## In2GaBSb4 (Pmm2)
DFT (PBEsol) results
bulk modulus: 53 GPa